Relaxed structures from a DFT study of the reaction O-H* + O-Zr(NEtMe)3* → (O)2Zr(NEtMe)2* + HNEtMe (later ligand exchange; following O-H* + Zr(NEtMe)4 → O-Zr(NEtMe)3* + HNEtMe; the grafted Zr is bonded to one O and two OH of the surface) on hydroxylated α-Al2O3(0001), with 15.3 bridging OH per nm²

They can include metastable forms, forms that only their symmetry keeps from distorting, and reference structures, such as a clean host or a free molecule. Many lattices were held, and may come from another functional. Learned potentials proposed many of the starting structures, and made any amorphous part.

A free molecule (12 C, 32 H, 4 N and 1 Zr atoms), relaxed in r2SCAN+rVV10:
49
pbc="F F F"
Zr 0.253 -0.229 -0.042
C 1.31 3.076 -2.525
C 0.165 2.129 -2.176
N 0.592 0.795 -1.802
C 1.139 0.029 -2.904
H 2.003 3.164 -1.684
H 1.874 2.723 -3.392
H 0.928 4.073 -2.764
H -0.53 2.073 -3.034
H -0.41 2.553 -1.344
H 1.297 -1.016 -2.603
H 0.455 0.014 -3.77
H 2.11 0.407 -3.257
C -3.209 1.687 1.772
C -2.086 0.68 2.006
N -0.9 0.918 1.212
C -0.196 2.142 1.539
H -3.489 1.711 0.715
H -2.912 2.696 2.066
H -4.093 1.419 2.357
H -1.826 0.681 3.082
H -2.448 -0.329 1.777
H -0.739 3.052 1.243
H 0.773 2.179 1.012
H 0.028 2.219 2.616
C -2.498 -0.873 -1.604
C -1.929 -2.198 -1.125
N -0.7 -2.043 -0.37
C -0.192 -3.331 0.059
H -1.803 -0.364 -2.28
H -2.704 -0.202 -0.763
H -3.437 -1.027 -2.141
H -2.683 -2.715 -0.504
H -1.76 -2.858 -1.996
H 0.744 -3.216 0.61
H 0.006 -3.997 -0.798
H -0.911 -3.857 0.71
C 1.058 -1.197 3.019
C 2.315 -1.177 2.165
N 2.077 -0.728 0.807
C 3.316 -0.688 0.054
H 1.276 -1.603 4.009
H 0.277 -1.822 2.57
H 0.649 -0.191 3.145
H 2.756 -2.191 2.144
H 3.073 -0.537 2.651
H 3.795 -1.68 0.007
H 4.047 0.003 0.505
H 3.141 -0.352 -0.972

A slab (49 Al, 9 C, 44 H, 3 N, 84 O and 1 Zr atoms), relaxed in r2SCAN+rVV10 with the first 35 atoms held:
190
Lattice="12.5758 0 0 -6.2879 10.891 0 0 0 25" pbc="T T F"
Al 0.001 0 6
Al 8.085 1.556 6
Al 3.594 3.112 6
Al -0.897 4.668 6
Al 7.187 6.224 6
Al 2.696 7.78 6
Al -1.796 9.335 6
O 11.002 0.59 6.137
O 1.299 1.069 6.137
O 3.871 1.453 6.137
O 6.511 2.146 6.137
O 9.383 2.625 6.137
O -0.621 3.009 6.137
O 2.019 3.702 6.137
O 4.892 4.181 6.137
O 7.464 4.565 6.137
O -2.472 5.258 6.137
O 0.401 5.737 6.137
O 2.972 6.121 6.137
O 5.612 6.814 6.137
O -4.091 7.293 6.137
O -1.519 7.677 6.137
O 1.121 8.369 6.137
O 3.994 8.848 6.137
O 6.565 9.233 6.137
O -3.37 9.925 6.137
O -0.498 10.404 6.137
O 2.074 10.789 6.137
Al 5.391 1.038 7.002
Al 0.899 2.594 7.002
Al 8.984 4.149 7.002
Al 4.492 5.705 7.002
Al 0.001 7.261 7.002
Al -4.491 8.817 7.002
Al 3.594 10.373 7.002
Al 2.694 0.517 7.279
Al 10.779 2.073 7.279
Al 6.291 3.63 7.277
Al 1.797 5.19 7.277
Al -2.694 6.744 7.277
Al 5.39 8.298 7.279
Al 0.9 9.854 7.279
O 4.271 0.072 8.281
O 6.785 0.56 8.275
O 9.599 0.93 8.276
O -0.214 1.623 8.281
O 2.295 2.118 8.283
O 5.104 2.488 8.281
O 7.872 3.174 8.277
O 10.386 3.666 8.279
O 0.615 4.042 8.28
O 3.379 4.734 8.274
O 5.892 5.223 8.273
O 8.706 5.596 8.273
O -1.115 6.291 8.275
O 1.398 6.785 8.276
O 4.21 7.154 8.275
O 6.974 7.844 8.276
O -3.094 8.341 8.274
O -0.286 8.715 8.274
O 2.479 9.402 8.278
O 4.991 9.891 8.275
O -4.777 10.268 8.278
Al 3.594 3.119 9.141
Al -0.898 4.67 9.146
Al 7.195 6.219 9.145
Al 8.087 1.549 9.15
Al 2.699 7.783 9.164
Al -1.799 9.337 9.15
Al 6.284 10.887 9.15
Al 5.382 1.04 9.609
Al 0.9 2.59 9.604
Al 8.989 4.142 9.607
Al 4.501 5.713 9.596
Al -0.006 7.273 9.601
Al -4.495 8.813 9.609
Al 3.587 10.36 9.613
O 7.473 4.783 10.449
O 0.208 5.628 10.447
O 2.976 6.341 10.437
O 8.356 0.121 10.459
O 11.184 0.468 10.46
O 1.103 0.96 10.471
O 3.848 1.687 10.471
O 6.695 2.034 10.46
O 9.203 2.515 10.467
O -0.6 3.221 10.487
O 2.201 3.62 10.471
O 4.704 4.077 10.461
O -2.275 5.13 10.461
O 5.81 6.695 10.45
O 8.311 7.18 10.457
O -1.525 7.906 10.452
O 1.301 8.255 10.461
O 3.796 8.731 10.465
O 6.558 9.443 10.462
O -3.194 9.816 10.464
O -0.693 10.305 10.457
Al 1.795 5.258 11.325
Al 2.678 0.516 11.394
Al 10.784 2.058 11.393
Al 6.303 3.627 11.376
Al -2.675 6.734 11.381
Al 5.374 8.267 11.401
Al 0.897 9.852 11.381
Al 8.064 1.571 11.722
Al 3.589 3.135 11.696
Al -0.892 4.667 11.717
Al 7.186 6.241 11.704
Al -1.825 9.368 11.717
Al 6.244 10.852 11.715
Al 2.638 7.772 11.769
O 4.217 7.296 12.525
O -0.281 8.895 12.543
O 4.039 0.009 12.613
O 6.929 0.448 12.6
H 4.79 0.628 12.649
O 9.603 1.099 12.564
O -0.459 1.46 12.648
O 2.345 2.097 12.576
O 5.107 2.646 12.554
O 7.66 3.095 12.621
O -1.995 3.54 12.616
O 3.239 4.667 12.647
O 6.048 5.105 12.56
H 3.997 5.287 12.579
O 8.726 5.757 12.557
O -1.283 6.202 12.583
O 1.586 6.608 12.642
H -0.522 6.815 12.576
O 6.77 7.746 12.621
O -2.936 8.218 12.6
H 7.52 8.366 12.65
O 2.259 9.322 12.626
O 5.113 9.742 12.586
H 3.029 9.918 12.633
O -4.773 10.453 12.568
H 0.388 1.915 12.719
H 1.084 3.413 12.681
H 8.406 3.719 12.651
O 0.697 4.308 12.658
H 7.294 0.161 13.442
H 6.394 4.846 13.417
H 9.777 1.324 13.479
H 2.517 2.037 13.528
H 5.297 2.836 13.473
H -1.629 3.273 13.464
H 8.886 6.01 13.467
H 4.288 7.297 13.487
H -2.568 7.961 13.451
H -0.103 9.13 13.455
H 5.397 9.461 13.459
H -4.574 10.636 13.488
Zr 1.853 5.496 14.385
H -0.824 7.462 14.459
H 4.848 4.698 14.767
H 3.736 9.035 14.856
H 3.588 1.318 14.993
H -0.32 3.587 15.023
H 5.693 6.236 14.99
H 0.309 1.936 15.11
H 0.991 9.068 15.137
N 1.766 3.525 15.272
N 3.578 6.263 15.341
C 4.871 5.608 15.374
H 5.308 8.426 15.44
C 0.446 2.96 15.496
C -0.46 7.494 15.488
H -0.631 9.666 15.6
N 0.485 6.409 15.668
C 4.272 8.645 15.727
C 0.118 8.883 15.777
H 2.177 0.853 15.966
C 3.076 1.479 15.951
H 3.661 3.535 16.144
H -1.342 7.332 16.132
C 2.735 2.954 16.189
C 3.564 7.399 16.261
H 5.141 5.314 16.403
H 2.526 7.661 16.478
H 4.304 9.432 16.487
H 0.204 2.931 16.574
H 3.743 1.105 16.735
H 0.45 8.978 16.815
C 0.542 5.991 17.062
H 2.37 3.046 17.233
H 1.307 5.222 17.206
H 4.028 7.101 17.218
H -0.422 5.576 17.398
H 0.788 6.825 17.739

A slab (49 Al, 9 C, 44 H, 3 N, 84 O and 1 Zr atoms), relaxed in r2SCAN+rVV10 with the first 35 atoms held:
190
Lattice="12.5758 0 0 -6.2879 10.891 0 0 0 25" pbc="T T F"
Al 0.001 0 6
Al 8.085 1.556 6
Al 3.594 3.112 6
Al -0.897 4.668 6
Al 7.187 6.224 6
Al 2.696 7.78 6
Al -1.796 9.335 6
O 11.002 0.59 6.137
O 1.299 1.069 6.137
O 3.871 1.453 6.137
O 6.511 2.146 6.137
O 9.383 2.625 6.137
O -0.621 3.009 6.137
O 2.019 3.702 6.137
O 4.892 4.181 6.137
O 7.464 4.565 6.137
O -2.472 5.258 6.137
O 0.401 5.737 6.137
O 2.972 6.121 6.137
O 5.612 6.814 6.137
O -4.091 7.293 6.137
O -1.519 7.677 6.137
O 1.121 8.369 6.137
O 3.994 8.848 6.137
O 6.565 9.233 6.137
O -3.37 9.925 6.137
O -0.498 10.404 6.137
O 2.074 10.789 6.137
Al 5.391 1.038 7.002
Al 0.899 2.594 7.002
Al 8.984 4.149 7.002
Al 4.492 5.705 7.002
Al 0.001 7.261 7.002
Al -4.491 8.817 7.002
Al 3.594 10.373 7.002
Al 2.695 0.517 7.279
Al 10.779 2.073 7.279
Al 6.291 3.631 7.277
Al 1.797 5.19 7.277
Al -2.694 6.744 7.278
Al 5.39 8.298 7.279
Al 0.899 9.854 7.278
O 4.272 0.071 8.28
O 6.785 0.561 8.276
O 9.6 0.931 8.277
O -0.215 1.623 8.282
O 2.294 2.118 8.283
O 5.106 2.489 8.279
O 7.873 3.176 8.279
O 10.386 3.666 8.28
O 0.615 4.042 8.281
O 3.379 4.732 8.273
O 5.892 5.223 8.274
O 8.704 5.596 8.276
O -1.115 6.291 8.277
O 1.396 6.785 8.273
O 4.211 7.154 8.272
O 6.974 7.844 8.277
O -3.094 8.34 8.274
O -0.286 8.715 8.274
O 2.478 9.403 8.276
O 4.991 9.892 8.275
O -4.777 10.268 8.279
Al 3.596 3.117 9.138
Al -0.899 4.669 9.148
Al 7.193 6.219 9.148
Al -1.799 9.336 9.15
Al 8.089 1.551 9.151
Al 2.699 7.784 9.159
Al 6.284 10.886 9.151
Al 5.387 1.041 9.607
Al 0.899 2.59 9.603
Al 8.987 4.144 9.61
Al 4.501 5.713 9.596
Al -0.006 7.272 9.601
Al -4.498 8.811 9.609
Al 3.588 10.362 9.612
O 0.21 5.625 10.447
O 2.97 6.34 10.424
O 8.357 0.125 10.457
O 11.183 0.47 10.464
O 1.101 0.96 10.467
O 3.852 1.686 10.462
O 6.696 2.036 10.462
O 9.205 2.518 10.47
O -0.599 3.222 10.489
O 2.199 3.615 10.477
O 4.705 4.078 10.462
O 7.47 4.784 10.457
O -2.275 5.129 10.464
O 5.81 6.694 10.452
O 8.31 7.18 10.458
O -1.522 7.907 10.455
O 1.299 8.258 10.458
O 3.796 8.733 10.46
O 6.555 9.443 10.461
O -3.192 9.814 10.46
O -0.692 10.307 10.461
Al 1.8 5.257 11.323
Al 2.677 0.514 11.375
Al 10.786 2.06 11.397
Al 6.301 3.628 11.384
Al -2.677 6.733 11.382
Al 5.371 8.266 11.407
Al 0.9 9.856 11.379
Al 8.066 1.576 11.722
Al 3.589 3.133 11.692
Al -0.887 4.669 11.72
Al 7.182 6.242 11.712
Al -1.825 9.369 11.719
Al 6.241 10.851 11.718
Al 2.643 7.778 11.755
O 4.213 7.312 12.508
O 4.036 0.013 12.611
O 6.935 0.451 12.603
H 4.788 0.63 12.649
O 9.605 1.106 12.566
O 2.358 2.078 12.573
O 5.106 2.644 12.552
O 7.659 3.098 12.624
O -1.987 3.544 12.627
O 3.243 4.666 12.643
O 6.038 5.11 12.581
H 4.013 5.271 12.573
O 8.723 5.761 12.564
O -1.281 6.206 12.576
O 1.59 6.613 12.63
H -0.526 6.824 12.575
O 6.774 7.753 12.618
O -2.934 8.219 12.602
H 7.527 8.368 12.639
O -0.281 8.901 12.556
O 2.254 9.324 12.618
O 5.111 9.745 12.595
H 3.034 9.907 12.648
O -4.77 10.45 12.556
O -0.451 1.464 12.652
H 0.401 1.91 12.717
H 1.087 3.421 12.72
H 8.402 3.727 12.658
O 0.7 4.313 12.671
H 7.331 0.159 13.43
H 6.387 4.856 13.439
H -2.567 7.95 13.449
H 9.776 1.333 13.481
H 2.649 1.876 13.471
H 5.278 2.843 13.473
H -1.607 3.271 13.467
H 8.876 6.026 13.473
H 4.206 7.172 13.474
H -0.106 9.167 13.46
H 5.408 9.429 13.453
H -4.572 10.606 13.48
Zr 1.868 5.537 14.375
H -0.693 7.57 14.492
H -2.168 5.646 15.015
H 3.178 1.828 15.118
H 0.72 1.914 15.081
H 5 5.088 15.099
H 5.655 6.722 15.12
H 2.451 8.366 15.106
H -0.088 3.487 15.241
N 3.551 6.57 15.156
H 4.063 3.348 15.295
N 2.006 3.604 15.289
H 4.177 8.585 15.404
C 4.861 6.079 15.549
H -2.902 7.186 15.546
C -0.72 7.167 15.505
C 3.164 2.82 15.637
C 0.774 2.901 15.582
C 3.312 7.932 15.624
N 0.417 6.289 15.675
C -2.075 6.483 15.714
H -0.642 8.024 16.2
H 0.621 2.721 16.658
H -2.187 6.103 16.732
H 3.124 7.994 16.705
C 3.318 2.509 17.129
C 0.617 5.947 17.077
C 5.076 5.974 17.056
H 1.539 5.372 17.202
H 4.282 2.029 17.325
H 6.047 5.521 17.278
H 2.535 1.833 17.479
H -0.201 5.339 17.494
H 4.295 5.36 17.512
H 5.053 6.957 17.531
H 3.26 3.426 17.719
H 0.699 6.856 17.695

A slab (49 Al, 9 C, 44 H, 3 N, 84 O and 1 Zr atoms), relaxed in r2SCAN+rVV10 with the first 35 atoms held:
190
Lattice="12.5758 0 0 -6.2879 10.891 0 0 0 25" pbc="T T F"
Al 0.001 0 6
Al 8.085 1.556 6
Al 3.594 3.112 6
Al -0.897 4.668 6
Al 7.187 6.224 6
Al 2.696 7.78 6
Al -1.796 9.335 6
O 11.002 0.59 6.137
O 1.299 1.069 6.137
O 3.871 1.453 6.137
O 6.511 2.146 6.137
O 9.383 2.625 6.137
O -0.621 3.009 6.137
O 2.019 3.702 6.137
O 4.892 4.181 6.137
O 7.464 4.565 6.137
O -2.472 5.258 6.137
O 0.401 5.737 6.137
O 2.972 6.121 6.137
O 5.612 6.814 6.137
O -4.091 7.293 6.137
O -1.519 7.677 6.137
O 1.121 8.369 6.137
O 3.994 8.848 6.137
O 6.565 9.233 6.137
O -3.37 9.925 6.137
O -0.498 10.404 6.137
O 2.074 10.788 6.137
Al 5.39 1.038 7.002
Al 0.899 2.594 7.002
Al 8.984 4.149 7.002
Al 4.492 5.705 7.002
Al 0.001 7.261 7.002
Al -4.49 8.817 7.002
Al 3.594 10.373 7.002
Al 2.695 0.518 7.279
Al 10.78 2.075 7.279
Al 6.29 3.631 7.279
Al 1.796 5.187 7.278
Al -2.694 6.743 7.279
Al 5.391 8.298 7.279
Al 0.898 9.856 7.277
O 4.276 0.069 8.28
O 6.788 0.562 8.276
O 9.599 0.932 8.275
O -0.213 1.62 8.277
O 2.298 2.116 8.277
O 5.108 2.49 8.28
O 7.87 3.18 8.278
O 10.383 3.671 8.278
O 0.617 4.042 8.277
O 3.377 4.734 8.282
O 5.888 5.224 8.278
O 8.703 5.599 8.279
O -1.116 6.292 8.276
O 1.398 6.785 8.274
O 4.205 7.152 8.28
O 6.973 7.843 8.279
O -3.093 8.338 8.277
O -0.285 8.713 8.277
O 2.478 9.403 8.278
O 4.992 9.891 8.274
O -4.772 10.264 8.275
Al 8.088 1.559 9.148
Al 3.596 3.109 9.146
Al 2.691 7.781 9.146
Al -6.283 10.885 9.146
Al -0.899 4.669 9.155
Al 7.19 6.22 9.15
Al -1.799 9.336 9.151
Al 5.389 1.039 9.609
Al 0.899 2.585 9.603
Al 8.989 4.156 9.613
Al 4.488 5.708 9.606
Al -0.013 7.271 9.601
Al -4.487 8.81 9.612
Al 3.592 10.372 9.603
O 0.21 5.635 10.434
O 8.363 0.128 10.455
O 11.189 0.471 10.453
O 1.12 0.955 10.455
O 3.869 1.68 10.464
O 6.695 2.037 10.466
O 9.199 2.52 10.459
O -0.611 3.229 10.457
O 2.207 3.593 10.465
O 4.695 4.082 10.477
O 7.464 4.787 10.459
O -2.275 5.141 10.476
O 2.957 6.335 10.467
O 5.801 6.701 10.455
O 8.306 7.182 10.471
O -1.524 7.902 10.463
O 1.303 8.261 10.464
O 3.808 8.736 10.452
O 6.567 9.451 10.458
O -3.183 9.812 10.465
O -0.681 10.301 10.46
Al 1.752 5.181 11.329
Al 2.702 0.511 11.397
Al 10.784 2.068 11.371
Al 6.293 3.631 11.388
Al -2.68 6.725 11.417
Al 5.395 8.291 11.384
Al 0.908 9.867 11.376
Al 12.558 0.006 11.708
Al 8.07 1.584 11.717
Al 3.575 3.129 11.71
Al -0.868 4.656 11.742
Al 7.166 6.244 11.713
Al 2.692 7.805 11.713
Al -1.808 9.341 11.713
O 4.221 7.3 12.524
O 6.945 0.45 12.607
O 9.61 1.096 12.56
O -0.41 1.543 12.578
O 2.436 2.019 12.586
H 0.352 2.15 12.578
O 5.105 2.668 12.569
O 7.661 3.1 12.625
O -2.025 3.532 12.603
O 0.663 4.33 12.648
O 6.031 5.111 12.586
O 8.686 5.763 12.585
O -1.299 6.193 12.568
O 1.55 6.708 12.644
H 0.649 7.091 12.595
O 6.76 7.762 12.623
O -2.938 8.22 12.611
H 7.513 8.379 12.65
O -0.255 8.888 12.57
O 2.283 9.331 12.606
O 5.135 9.774 12.593
H 3.04 9.944 12.637
O -4.767 10.44 12.568
O -2.216 10.864 12.623
H 4.816 0.599 12.656
H 8.407 3.726 12.657
O 3.163 4.687 12.654
H 3.915 5.319 12.663
H 7.355 0.166 13.429
H -1.637 3.241 13.432
H 6.402 4.837 13.43
H 5.491 9.484 13.437
H 9.771 1.368 13.464
H 2.71 1.821 13.487
H 5.291 2.88 13.485
H 8.813 6.045 13.492
H -1.006 6.231 13.513
H 4.339 7.476 13.46
H -2.576 8.003 13.475
H -0.156 9.234 13.459
H -4.61 10.698 13.478
Zr 1.605 5.06 14.352
H 0.1 2.32 14.568
H 5.184 5.989 14.808
H 2.463 8.171 14.933
H 0.484 7.984 14.994
N -0.168 6.023 15.11
H 4.204 8.052 15.191
H 1.307 1.258 15.261
H -1.185 4.191 15.283
H 4.359 4.509 15.292
N 3.144 6.207 15.293
C 0.767 2.21 15.422
H -1.235 7.828 15.367
C 4.438 5.582 15.52
C 3.223 7.637 15.507
N 1.644 3.351 15.567
H -2.201 5.612 15.574
C -0.232 7.395 15.578
C -1.187 5.192 15.726
H 4.202 2.362 15.91
H 0.152 2.063 16.326
H 3.109 1.174 16.629
H 3.121 7.927 16.565
C 3.52 2.18 16.749
C 2.422 3.243 16.794
H -1.051 5.056 16.809
C 5.013 5.757 16.926
H 2.863 4.217 17.013
H 5.945 5.192 17.03
H 5.241 6.806 17.128
C 0.067 7.585 17.064
H 1.011 7.093 17.316
H 0.15 8.648 17.309
H 1.746 3.015 17.637
H 4.107 2.189 17.672
H 4.317 5.415 17.697
H -0.719 7.16 17.693

A slab (49 Al, 9 C, 44 H, 3 N, 84 O and 1 Zr atoms), relaxed in r2SCAN+rVV10 with the first 35 atoms held:
190
Lattice="12.5758 0 0 -6.2879 10.891 0 0 0 25" pbc="T T F"
Al 0.001 0 6
Al 8.085 1.556 6
Al 3.594 3.112 6
Al -0.897 4.668 6
Al 7.187 6.224 6
Al 2.696 7.78 6
Al -1.796 9.335 6
O 11.002 0.59 6.137
O 1.299 1.069 6.137
O 3.871 1.453 6.137
O 6.511 2.146 6.137
O 9.383 2.625 6.137
O -0.621 3.009 6.137
O 2.019 3.702 6.137
O 4.892 4.181 6.137
O 7.464 4.565 6.137
O -2.472 5.258 6.137
O 0.401 5.737 6.137
O 2.972 6.121 6.137
O 5.612 6.814 6.137
O -4.091 7.293 6.137
O -1.519 7.677 6.137
O 1.121 8.369 6.137
O 3.994 8.848 6.137
O 6.565 9.233 6.137
O -3.37 9.925 6.137
O -0.498 10.404 6.137
O 2.074 10.789 6.137
Al 5.391 1.038 7.002
Al 0.899 2.594 7.002
Al 8.984 4.149 7.002
Al 4.492 5.705 7.002
Al 0.001 7.261 7.002
Al -4.491 8.817 7.002
Al 3.594 10.373 7.002
Al 2.695 0.517 7.279
Al 10.779 2.073 7.279
Al 6.291 3.63 7.277
Al 1.797 5.19 7.278
Al -2.694 6.743 7.278
Al 5.39 8.298 7.278
Al 0.9 9.854 7.279
O 4.271 0.072 8.281
O 6.786 0.56 8.276
O 9.599 0.931 8.276
O -0.215 1.624 8.281
O 2.295 2.119 8.284
O 5.106 2.489 8.281
O 7.873 3.175 8.278
O 10.387 3.666 8.281
O 0.616 4.042 8.283
O 3.378 4.732 8.275
O 5.891 5.222 8.274
O 8.706 5.596 8.275
O -1.114 6.291 8.277
O 1.397 6.783 8.275
O 4.211 7.154 8.272
O 6.974 7.843 8.276
O -3.095 8.341 8.273
O -0.286 8.715 8.273
O 2.48 9.402 8.277
O 4.991 9.891 8.273
O -4.777 10.269 8.277
Al 3.596 3.117 9.142
Al 7.194 6.218 9.147
Al -1.798 9.335 9.149
Al 6.284 10.887 9.146
Al 8.089 1.55 9.151
Al -0.898 4.671 9.151
Al 2.698 7.782 9.16
Al 5.385 1.04 9.608
Al 0.9 2.593 9.604
Al 8.99 4.144 9.609
Al 4.502 5.713 9.596
Al -0.005 7.274 9.605
Al -4.497 8.81 9.607
Al 3.587 10.36 9.611
O 2.976 6.342 10.429
O 5.812 6.695 10.45
O -1.528 7.905 10.447
O 8.358 0.123 10.459
O 11.183 0.468 10.457
O 1.105 0.961 10.466
O 3.851 1.689 10.469
O 6.696 2.035 10.462
O 9.206 2.516 10.469
O -0.597 3.225 10.493
O 2.195 3.616 10.486
O 4.702 4.078 10.464
O 7.472 4.783 10.453
O -2.275 5.131 10.466
O 0.21 5.627 10.452
O 8.31 7.18 10.458
O 1.305 8.261 10.452
O 3.799 8.732 10.464
O 6.556 9.441 10.457
O -3.194 9.814 10.461
O -0.695 10.306 10.458
Al 1.8 5.265 11.335
Al 2.68 0.513 11.374
Al 10.788 2.06 11.393
Al 6.302 3.627 11.381
Al -2.676 6.735 11.382
Al 5.375 8.264 11.406
Al 0.896 9.852 11.381
Al 8.067 1.573 11.722
Al 3.588 3.143 11.7
Al -0.889 4.678 11.725
Al 7.184 6.24 11.708
Al -1.829 9.367 11.718
Al 6.243 10.844 11.707
Al 2.65 7.78 11.756
O 4.218 7.305 12.525
O -0.283 8.89 12.527
O 4.036 0.015 12.612
O 6.93 0.449 12.597
H 4.797 0.622 12.641
O 9.609 1.104 12.568
O -0.439 1.465 12.627
H 0.422 1.9 12.643
O 2.361 2.088 12.594
O 5.104 2.649 12.557
O 7.658 3.094 12.623
O -1.994 3.545 12.618
O 6.039 5.108 12.563
H 3.979 5.287 12.597
O 8.721 5.76 12.564
O -1.292 6.207 12.591
O 1.584 6.629 12.616
H -0.541 6.828 12.632
O 6.774 7.748 12.621
O -2.933 8.217 12.609
H 7.528 8.362 12.646
O 2.26 9.325 12.624
O 5.117 9.744 12.589
H 3.031 9.921 12.639
O -4.77 10.452 12.552
H 1.082 3.435 12.731
H 8.398 3.727 12.657
O 0.695 4.328 12.693
O 3.216 4.671 12.654
H 7.293 0.152 13.436
H 6.362 4.864 13.434
H -2.539 7.93 13.44
H 9.769 1.344 13.482
H 2.66 1.86 13.481
H 5.31 2.839 13.473
H -1.656 3.303 13.485
H 8.863 6.038 13.471
H 4.268 7.227 13.491
H -0.105 9.043 13.455
H 5.41 9.44 13.453
H -4.596 10.611 13.481
Zr 1.791 5.604 14.402
H 0.054 2.707 14.456
H 4.647 4.566 14.751
H 1.202 8.55 14.796
H -2.058 5.732 14.963
H 3.988 9.102 14.959
H 2.027 1.161 15.174
H 5.712 5.929 15.16
H -0.543 8.594 15.189
N 3.61 6.315 15.272
H 0.374 0.562 15.45
C 0.517 2.725 15.441
C 4.756 5.435 15.408
H 5.501 8.289 15.431
N 1.449 3.827 15.509
N 0.443 6.73 15.529
C 0.436 8.175 15.489
C 1.097 1.336 15.73
H -2.301 7.329 15.702
C 4.509 8.599 15.78
C -1.995 6.295 15.899
H -0.307 2.884 16.168
C 3.688 7.397 16.251
H 4.851 5.056 16.441
C -0.566 6.222 16.445
H 2.68 7.738 16.5
H 0.65 8.612 16.481
H -2.706 5.88 16.621
H 4.65 9.324 16.589
H -0.337 5.176 16.666
H 1.338 1.204 16.788
C 2.026 3.913 16.847
H 2.534 4.87 16.994
H 2.76 3.118 17.05
H 4.119 7.009 17.191
H -0.516 6.77 17.403
H 1.245 3.835 17.624
